First-principles data

BEEF-vdW on rescaled rev-vdW-DF2 geometries gives N in place of one Mo atom 1.4 Å below the Mo(100) surface (N relaxes off the site) (remark: the same calculation in rev-vdW-DF2 missed its lab check on pure metals; metastable, as a structure with a displaced host atom lies lower) an energy change on replacing one molybdenum atom with nitrogen drawn from gaseous NH₃ less 3/2 H₂, the removed atom going to solid molybdenum of 0.69 eV and a segregation energy ΔE_seg referenced to a like site 4.6 Å beneath the surface (negative values favour this site) of -1.96 eV.
PBE0-D3(BJ)//ωB97X-D3(BJ) gives the gas-phase abstraction pathway from WBr₅ + H to WBr₄ + HBr (remark: the same calculation in ωB97M-V missed its lab check on transition metals' reaction enthalpies; strong spin-orbit coupling is left out) an enthalpy of reaction at 298 K of -173.0 kJ mol⁻¹.
r2SCAN with spin–orbit coupling gives Lu₃Pt₄ [R3̄] (r2SCAN-optimized geometry) a ρ₀λ product along a (constant mean free path approximation) of 27.8 ×10⁻¹⁶ Ω m², a ρ₀λ product along c (constant mean free path approximation) of 24.6 ×10⁻¹⁶ Ω m² and a ratio λ/⟨σ⟩ of mean free path to direction-averaged conductivity (constant λ) of 26.7 ×10⁻¹⁶ Ω m².
r2SCAN+rVV10 predicts that one NH3 molecule in amorphous Si₄₂C₁₀O₆₄ cell representing H-free SiOC with 9 at.% C (at the migration bottleneck of one glass model, inside a ring with 14 Si, 2 C and 12 O members, centred 2.97 Å from the nearest atom before gas insertion, tightest contact 2.45 Å from guest H to host O) (remark: the glass is a bond-switching model; for the intact gas, which may also react with the glass; a lower path may be missing) has a length of the activated jump of 3.8 Å, a maximum net displacement of a glass atom in the jump over the barrier of 0.3 Å, an E_m of that single hop from its higher-energy site (coarser settings) of 0.46 eV and an activation energy for that single hop out of the deeper well (coarser computational settings) of 0.53 eV.
scalar-relativistic PBE0 gives a two-atom system of uncharged Cu and W in free space (lowest-energy electronic solution found, head-on encounter, energy as E_CM) (remark: not checked against measurements) a distance of closest approach at 300 eV of 0.860 Å, a distance of closest approach at 1000 eV of 0.650 Å and a distance of closest approach at 3000 eV of 0.4756 Å.
HSE06 gives a stack of Al2O3 on Si(001) (interface 1, the upper (001) face of Si against Al2O3) (remark: one small model of the interface; this method missed its lab check) a valence band offset of silicon with amorphous Al₂O₃, as VBM of silicon minus VBM of the amorphous Al₂O₃ of 2.18 eV and a conduction band offset (CBO) of amorphous Al₂O₃ relative to Si, positive if the amorphous Al₂O₃ CBM is higher of 2.13 eV.
PBEsol ΔSCF on r2SCAN geometries predicts that Al on Si's site next to Se on Si's site in diamond cubic Si [Fd-3m] (charge +1, atom: Se with 3 Si at 2.48 Å and 1 Al at 2.57 Å, part of the defect) (remark: such values missed their lab check, which had only other elements; one k-point can split like atoms by about 0.3 eV; less sure, as charge may have moved towards the hole) has a ΔE_B(Se 3d) relative to Se_Si (q = 0) of 0.80 eV.
HSE06 ΔSCF on r2SCAN+rVV10 geometries gives a Si atom (in Cl2H2NSi; bonded to N and 2 Cl, and to N of the surface) of the adsorbed product of the step N-SiCl3* + NH3 → N-SiCl2(NH2)* + HCl (earlier: SiCl4 binds at N-H and loses Cl as HCl) on (0001) surface of β-Si₃N₄ with NH₂ and NH coverages of 6.0 and 6.0 nm⁻² (0.67 nm⁻² coverage) (remark: not checked against measurements; the product may have lower forms) a Si 2p3/2 binding energy shift relative to Si bonded to 4 Cl in gas-phase SiCl₄ of -3.78 eV.
RPBE ΔSCF on r2SCAN+rVV10 geometries gives a surface Ti atom (bonded to 5 N, and to N of the adsorbate; 0.1 Å below the adsorbate-free surface's top heavy atom) beside intact adsorbed NF3 on bare TiN(100) (coverage 0.86 per nm²) (remark: its lab check passed, but had no case like this; at best metastable, as a reacted form is lower) a ΔBE(Ti 2p3/2) vs. the substrate peak of -0.03 eV.
r2SCAN+rVV10 predicts that a surface W atom (bonded to 10 W, and to O of the adsorbate; level with the adsorbate-free surface's top heavy atom; one of 2 alike) beside intact adsorbed acetone on bare W(110) (coverage 0.88 per nm²) has a shortest W–W bond length of 2.67 Å, a largest bonded W–W distance of 3.18 Å and a W(surface)-O(adsorbate) bond distance of 2.12 Å.
r2SCAN-D4//ωB97X-D3(BJ) predicts that dissociative ionization of gaseous RuF(CO)₂ to RuF(CO)⁺ + CO + 2e⁻ by electron impact (remark: not checked against measurements; a ground state's spin is unsure) has a thermochemical threshold at 0 K of 11.43 eV.
PBEsol gives a 5-atom Ru cluster on Rh(111) (unreacted with the surface) (remark: the same calculation in r2SCAN+rVV10 missed its lab check) an energy of the heaped or upright form less the flat-lying form of 0.44 eV.
r2SCAN on HSE06 geometries predicts that Wᵢ in baddeleyite-type HfO₂ (charge +3, spin 1/2, about C1 symmetry, nucleus: O with 1 W at 2.05 Å and 4 Hf at 2.13 to 2.51 Å, 2.05 Å from the atom with the most spin) (remark: in a test radical the isotropic part was over 25% off the all-electron value) has a ¹⁷O Fermi contact term of -9.36 MHz and a ¹⁷O anisotropic hfi parameter (A∥ − a)/2 of -5.39 MHz.
RPBE//rev-vdW-DF2 gives the reaction Ru(acac)3* → Ru(acac)2* + acac* on Ru(0001) precovered with 3.8 NH per nm² (1.59 nm² cell, acac: acetylacetonate) (remark: the barrier may be too high, as the path starts above the reactants' lowest state; DFT didn't follow the whole path; the reactant is unbound in this method, so this means little) an activation energy from the adsorbed reactant of 0.57 eV.
scalar-relativistic r2SCAN gives a two-atom system of uncharged K and Rb in free space (lowest-lying state found, measured from the free-atom dissociation limit) (remark: not checked against measurements) an interaction energy at a separation of 0.25 Å of 7716.0 eV, an interaction energy at a separation of 0.3 Å of 5047.7 eV, an interaction energy at a separation of 0.35 Å of 3505.0 eV, an interaction energy at a separation of 0.4 Å of 2519.9 eV, an interaction energy at a separation of 0.45 Å of 1789.8 eV and an interaction energy at a separation of 0.5 Å of 1301.4 eV.
r2SCAN+rVV10 on rescaled rev-vdW-DF2 geometries gives a substitutional Hf impurity at a lattice site 4.1 Å beneath the (111) surface of Cu (remark: the same calculation in rev-vdW-DF2 missed its lab check on pure metals) a substitution energy of Hf for Cu relative to bulk Hf and bulk Cu of 0.45 eV.
PBE0-D3(BJ)/SMD//B3LYP-D4 predicts that the aqueous cleavage of the Si-O bond of Si(OH)2-O in the ring Si(OH)2O(SiH2O) (a cluster model of strained SiO2) by acid hydrolysis with H3O⁺ (1 M etchant, 3 more waters treated explicitly, associative channel) (remark: this method missed its lab check; the change with temperature is unreliable; probably too high, as the hydronium must stay beside the bond) has a base-10 logarithm of the per-bond Eyring rate in s⁻¹ at 80 °C and an etchant concentration of 1 mol L⁻¹ of 4.2 and a base-10 logarithm of the per-bond Eyring rate in s⁻¹ at 160 °C and an etchant concentration of 1 mol L⁻¹ of 3.9.
HSE06 on r2SCAN geometries predicts that an In atom (bonded to 6 O; 3.93 Å from the defect) at an O vacancy (charge 0; the missing O was bonded to 1 In and 3 Zn; nearest metals In at 1.5 Å, Zn at 2.0 Å, Zn at 2.1 Å, Zn at 2.2 Å and Ga at 3.9 Å) in amorphous InGaZnO₄ (a-InGaZnO₄) (remark: such values missed their lab check, which had only other elements; a learned potential made the glass) has a ¹¹⁵In nuclear quadrupole coupling constant (C_Q) of -120 MHz.
HSE06 gives O_As in AlAs a shortest O–Al separation, defect charge +1 of 1.94 Å, an O off-site displacement, q = +1 of 0.56 Å, a shortest O–Al separation, defect charge 0 of 1.92 Å, an O off-site displacement, q = 0 of 0.63 Å, a shortest O–Al separation, defect charge -1 of 1.85 Å and an O off-site displacement, q = -1 of 0.83 Å.
rev-vdW-DF2//r2SCAN+rVV10 gives the etch step (*Ge)2(*GeF)SiF + H(g) → (*Ge)(*GeF)SiHF + *Ge• (H• breaking the Si-Ge back bond, from the Si side) on dimerized Si₀.₅Ge₀.₅(100)-(2×1) with all dimer atoms singly capped by fluorine (at a site with one Si that starts bonded to F at 1.59, Ge at 2.38, Ge at 2.38 and Ge at 2.46 Å, whose 2.38 Å bond breaks, 1.22 nm² cell) (remark: not checked against measurements; one random arrangement of the alloy) a relative energy of the product (separated reactants = 0) of -1.47 eV and a reaction energy ΔE at the best site identified (product minus isolated reactants) of -1.54 eV.
HSE06 predicts that O on N's site next to interstitial H in Si2N2O [Cmc21] (charge +1, spin 1/2, about C1 symmetry, nucleus: H with 2 O at 2.34 to 2.42 Å and 2 N at 2.52 to 2.53 Å, part of the defect and with the most spin) (remark: this charge is never the stable one) has an A_iso(¹H) of 1418 MHz, an electron–nuclear dipolar coupling A_dip of ¹H (A∥ = A_iso + 2A_dip) of 1.12 MHz, a spin density integrated over the atom's Voronoi cell of 0.853 electrons and a PAW-sphere s spin population of the atom of 0.380 electrons.
r2SCAN+rVV10 predicts that wurtzite GaN with Y on 8.33% of the cation sites ((0001) film at +1% biaxial strain, one quasi-random Ga44Y4N48 cell) (remark: not checked against measurements) has a low-frequency dielectric constant for E ⊥ c, clamped cell of 10.41 and an ε_∥(0) for E ∥ c at fixed strain of 11.82.
r2SCAN+rVV10 predicts that a (112̄0) slab in vacuum with 7 cation layers cleaved from bulk wurtzite AlN (space group P6_3mc) (without adsorbed species) (remark: this method missed its lab check) has a (d_1,2 − d_bulk)/d_bulk for cation planes numbered from the surface (mean over both sides of the slab) of -15.0 %, a (d_2,3 − d_bulk)/d_bulk for cation planes numbered from the surface (mean over both sides of the slab) of 3.8 % and a (d_3,4 − d_bulk)/d_bulk for cation planes numbered from the surface (mean over both sides of the slab) of -0.6 %.
r2SCAN+rVV10 gives TiO₂ anatase ((112)-oriented film under +1% biaxial strain, space group C2/c) (remark: not checked against measurements) a strain energy with respect to the stress-free structure of 5.3 meV per formula unit and a mean in-plane stress (positive for tension) of 2.4 GPa.